- WMn$_{2}$Zn [P4/mmm]: DFT (PBEsol) (remark: without LO-TO splitting) highest-frequency Γ mode without LO–TO splitting 253 cm-1
- Bi$_{2}$STeH$_{2}$ [P$\bar{3}$m1]: WC (remark: without LO-TO splitting) highest-frequency Γ mode without LO–TO splitting 658 cm-1
- IrRu$_{8}$ [I4/mmm]: SevenNet-l3i5 (machine-learned potential) (remark: without LO-TO splitting) highest-frequency Γ mode without LO–TO splitting 221 cm-1
- Ce1 Cu2 Pb2 [I4/mmm]: PET-OMat-S (machine-learned potential) (remark: without LO-TO splitting) highest-frequency Γ mode without LO–TO splitting 160 cm-1
- CsIO$_{3}$ (caesium iodate) [R3m]: BLYP (remark: without LO-TO splitting) highest-frequency Γ mode without LO–TO splitting 641 cm-1
- Rh$_{6}$AgAuZn$_{4}$ [I4/mmm]: DFT (PBEsol) (remark: without LO-TO splitting) highest-frequency Γ mode without LO–TO splitting 259 cm-1
- AuAg2Sn4 [C2/m]: PET-OMat-S (machine-learned potential) (remark: without LO-TO splitting) highest-frequency Γ mode without LO–TO splitting 138 cm-1
- Li2AgSb [Amm2]: PET-MAD-S 1.6 (machine-learned potential) (remark: without LO-TO splitting) highest-frequency Γ mode without LO–TO splitting 315 cm-1
- Al4GaInSb4P2 [Cm]: PET-OMAD-S (machine-learned potential) (remark: without LO-TO splitting) highest-frequency Γ mode without LO–TO splitting 399 cm-1
- InCuO [Cmme]: MACE-MPA-0 (machine-learned potential) (remark: without LO-TO splitting) highest-frequency Γ mode without LO–TO splitting 612 cm-1
- Ti$_{2}$N$_{2}$S [Cmc2$_{1}$], uniaxial [001] strain of -1%: DFT (PBEsol) (remark: without LO-TO splitting) highest-frequency Γ mode without LO–TO splitting 775 cm-1
- Ti$_{2}$GaC [R3m]: DFT (PBEsol) (remark: without LO-TO splitting) highest-frequency Γ mode without LO–TO splitting 669 cm-1
- Zr$_{2}$FeRh [Fm$\bar{3}$m]: MACE-MPA-0 (machine-learned potential) (remark: without LO-TO splitting) highest-frequency Γ mode without LO–TO splitting 187 cm-1
- Li$_{3}$MgTl$_{4}$ [P$\bar{4}$m2]: PET-OMAD-S (machine-learned potential) (remark: without LO-TO splitting) highest-frequency Γ mode without LO–TO splitting 282 cm-1
- Ce$_{2}$PdPt$_{5}$Al$_{4}$ [Cmmm]: PET-OMat-S (machine-learned potential) (remark: without LO-TO splitting) highest-frequency Γ mode without LO–TO splitting 397 cm-1
- SrTiNiAs2 [I-4m2]: MACE-MPA-0 (machine-learned potential) (remark: without LO-TO splitting) highest-frequency Γ mode without LO–TO splitting 252 cm-1